Computed values

pristine p(2×2)-reconstructed Si(100) with buckled dimers, surface Si atom (bonded to 3 Si, and to Ga of the adsorbate; 0.1 Å below the adsorbate-free surface's top heavy atom) beside intact adsorbed GaMe3, at a coverage of 0.85/nm² / r2SCAN on r2SCAN+rVV10 geometries (remark: at best metastable, as a reacted form is lower) / atoms-in-molecules (AIM) charge on Si in the ground state 0.25 e / Bader charge on Si in the core-hole state, including the charge of the hole -1.08 e